Computed values

Calculations on the (110) tetragonal Ge1 La1 Pt1 surface (space group #109) (7.6 Å film) with r²SCAN yield an electron work function of 3.57 eV.
Calculations on the (111) cuprite-type Ag2O surface (10.9 Å film) with PBEsol yield a computed energy gap of 0.39 eV. Experiment gives Ag2O (Pn-3m) a band gap of 1.46 eV (p-type).